Computed values

crystal & space group & system & method & remark & result \\
\hline
MgPd3In3 & R-3m & - & LDA (VWN) & - & DOS within ~0.4 eV of E_F 0.409 states/eV per atom \\
Hf3In4 & P4/mbm & - & WC & - & DOS within ~0.4 eV of E_F 0.670 states/eV per atom \\
ThSi2-type YSi2 & I41/amd & La-for-Y substitution, 1 in 10 & HSE06 & - & DOS within ~0.4 eV of E_F 0.376 states/eV per atom \\
HfZrO & P21/c & Nb-for-Zr substitution, 1 in 8 & r2SCAN & - & DOS within ~0.4 eV of E_F 0.344 states/eV per atom \\
NbRh3Co3Al & Amm2 & - & PBEsol & - & DOS within ~0.4 eV of E_F 1.171 states/eV per atom \\
BaScV2O8 & P-3m1 & neutral Ba self-interstitial, 36-atom cell & BLYP & - & DOS within ~0.4 eV of E_F 0.531 states/eV per atom; spin polarisation in the vicinity of the Fermi level -8.18 %; total magnetic moment per cell 0.640 μB; maximum site-projected spin moment 0.077 μB \\
Pt2CuGa & P4/mmm & neutral missing Ga atom, 32-atom cell & PBEsol & - & DOS within ~0.4 eV of E_F 0.377 states/eV per atom \\
BaPb3Cu4Te8 & I4mm & - & r2SCAN & - & DOS within ~0.4 eV of E_F 0.192 states/eV per atom \\
Cr4NiGaS8 & I-4m2 & As substituting for S (next to 3 Cr and 1 Ni), 1 in 16 & r2SCAN & doubtful & DOS within ~0.4 eV of E_F 0.259 states/eV per atom; spin polarisation in the vicinity of the Fermi level 76.47 %; total magnetic moment per cell 20.85 μB; maximum site-projected spin moment 3.005 μB \\
Ni5Ga2Si & I4/mmm & neutral Si-on-Ni antisite defect (next to 8 Ni and 4 Si), 32-atom cell & r2SCAN & doubtful: the average over energy may be far from the value at the Fermi level itself, and can even change the other way & DOS within ~0.4 eV of E_F 0.513 states/eV per atom \\
V6GeSb & Pm-3 & Si-for-Ge substitution, 1 in 4 & PBEsol & - & DOS within ~0.4 eV of E_F 1.126 states/eV per atom \\
AlB2 & P6/mmm & F-for-B substitution, 1 in 36 & PBEsol+D3(BJ) & - & DOS within ~0.4 eV of E_F 0.127 states/eV per atom \\
Pt2Cu & P-1 & neutral missing Cu atom (next to 4 Cu and 8 Pt), 36-atom cell & r2SCAN & - & DOS within ~0.4 eV of E_F 0.845 states/eV per atom \\
Ti3WAl2C2 & P3m1 & - & HSE06 & - & DOS within ~0.4 eV of E_F 0.285 states/eV per atom \\
Sc2FeS4 & I41/amd & Al-for-Fe substitution, 1 in 4 & r2SCAN & doubtful: the run may have ended in a false, metastable or unconverged electronic or spin state & DOS within ~0.4 eV of E_F 0.290 states/eV per atom; spin polarisation in the vicinity of the Fermi level -77.72 %; total magnetic moment per cell 11.21 μB; maximum site-projected spin moment 3.368 μB \\
1T-HfTe2 & P-3m1 & - & r²SCAN+rVV10 & - & DOS within ~0.4 eV of E_F 0.206 states/eV per atom \\
ordered MnFe2Mg0.5Zn0.5N & I4/mmm & - & r2SCAN & - & DOS within ~0.4 eV of E_F 0.488 states/eV per atom; spin polarisation in the vicinity of the Fermi level -66.41 %; Voigt–Reuss–Hill shear modulus 63.46 GPa; Young's modulus (Voigt–Reuss–Hill average) 168.5 GPa; maximum site-projected spin moment 3.250 μB; excess enthalpy over a mechanical mixture of P4/mmm MnFe2ZnN and P4/mmm MnFe2MgN 4.913 meV per atom \\
HfZr12Zn3 & P4/mmm & neutral missing Zr atom (site 2 of 5), 32-atom cell & MGGAC & - & DOS within ~0.4 eV of E_F 0.943 states/eV per atom \\
Ti3Se2 & I4/mmm & P-for-Se substitution, 1 in 10 & HISS & - & DOS within ~0.4 eV of E_F 0.400 states/eV per atom \\
Co2NiCuAl4 & Amm2 & neutral missing Al atom (site 2 of 2), 32-atom cell & r2SCAN & - & DOS within ~0.4 eV of E_F 0.528 states/eV per atom \\
D019 Ti3Sn & P63/mmc & Ge substituting for Sn, 1 in 6 & PBEsol & - & DOS within ~0.4 eV of E_F 1.169 states/eV per atom \\
ordered Sn0.5SiGe1.5C & Pmm2 & - & GFN1-xTB (tight binding) & - & DOS within ~0.4 eV of E_F 0.333 states/eV per atom \\
SrPdSn3 & I4mm & Ba-for-Sr substitution, 1 in 5 & HISS & - & DOS within ~0.4 eV of E_F 0.268 states/eV per atom \\
Y3Pd2Ga & P4/mmm & Ti-for-Y substitution (8-fold site), 1 in 12 & HISS & - & DOS within ~0.4 eV of E_F 0.479 states/eV per atom \\